Calculated properties

ZnGeAsP (space group I2_12_12_1, No. 24); r²SCAN; E_f: -0.25 eV per atom
MgAg2SiSe4 (space group I-42m, No. 121); r²SCAN+rVV10; magnetic moment: 0.00 Bohr magnetons per atom
GaLaSe2 (space group Pm, No. 6); r²SCAN+rVV10; G: 40 GPa; modulus of elasticity: 100 GPa
Sb8Te9 (space group R-3m); r²SCAN+rVV10; magnetic moment: 0.00 Bohr magnetons per atom